Simulation summary

CsFeF6 [R-3m] by B3LYP => lowest optical-branch frequency at the BZ center (negative for an imaginary mode) 15.28 cm-1
Ti3TaSe6Te2 [P2/m] by rVV10 => lowest optical-branch frequency at the BZ center (negative for an imaginary mode) -53.69 cm-1
K2HfF4BrCl [Cm], at 3 GPa by DFT (PBEsol) => lowest optical-branch frequency at the BZ center (negative for an imaginary mode) 32.42 cm-1, average electronic part of the relative permittivity 2.699, n_avg (long-wavelength limit, mean over directions) 1.643
Co4Ni2AlIn5 [I4/mmm] by MACE-MPA-0 (machine-learned potential) => lowest optical-branch frequency at the BZ center (negative for an imaginary mode) 83.59 cm-1
Ga2Al4P5As [P3m1] by r2SCAN+D3(BJ) => lowest optical-branch frequency at the BZ center (negative for an imaginary mode) 53.49 cm-1, average electronic part of the relative permittivity 8.127, n_avg (long-wavelength limit, mean over directions) 2.851, extraordinary minus ordinary refractive index -0.006
Sr2RuGa [R3m] by HSEsol => lowest optical-branch frequency at the BZ center (negative for an imaginary mode) 72.75 cm-1
HgPbF6 [R-3] by r2SCAN meta-GGA => lowest optical-branch frequency at the BZ center (negative for an imaginary mode) 67.29 cm-1, average electronic part of the relative permittivity 2.862, n_avg (long-wavelength limit, mean over directions) 1.692
Ca3Mn2O5 [Immm] by r2SCAN meta-GGA => lowest optical-branch frequency at the BZ center (negative for an imaginary mode) 112.1 cm-1
YGaO3 [R-3c] by DFT (PBEsol) => lowest optical-branch frequency at the BZ center (negative for an imaginary mode) -115.9 cm-1, average electronic part of the relative permittivity 4.672, n_avg (long-wavelength limit, mean over directions) 2.162, extraordinary minus ordinary refractive index -0.082
HfMoNi6 [P-6m2] by DFT (PBEsol) => lowest optical-branch frequency at the BZ center (negative for an imaginary mode) 107.3 cm-1, phonon resistivity ρph perpendicular to c at room temperature 24.62 uOhm cm, 300 K lattice-scattering resistivity along c 41.45 uOhm cm, λ 0.325, average distance an electron travels between collisions at room temperature 6.453 nm
Sn5S3Se2 [R-3m] by r2SCAN meta-GGA => lowest optical-branch frequency at the BZ center (negative for an imaginary mode) -69.40 cm-1
Mg4Se3Te [Cm], uniaxially strained by +1% along [010] by DFT (PBEsol) => lowest optical-branch frequency at the BZ center (negative for an imaginary mode) 45.80 cm-1, average electronic part of the relative permittivity 5.010, n_avg (long-wavelength limit, mean over directions) 2.238
CsRbLi2Te2 [P4mm], on the lattice of CsRbLi2Se2 by r2SCAN+D3(BJ)-ATM => lowest optical-branch frequency at the BZ center (negative for an imaginary mode) 59.18 cm-1, average electronic part of the relative permittivity 4.688, n_avg (long-wavelength limit, mean over directions) 2.165, extraordinary minus ordinary refractive index -0.076
MnSiO3 [R-3], +1.6% (0001) biaxial strain, out-of-plane dimension fixed by HISS => lowest optical-branch frequency at the BZ center (negative for an imaginary mode) 171.0 cm-1
RhScBr6 [C2] by r2SCAN+D3(BJ) => lowest optical-branch frequency at the BZ center (negative for an imaginary mode) 63.66 cm-1
Rb2GeF2Cl4 [C2/m] by r2SCAN meta-GGA => lowest optical-branch frequency at the BZ center (negative for an imaginary mode) -31.84 cm-1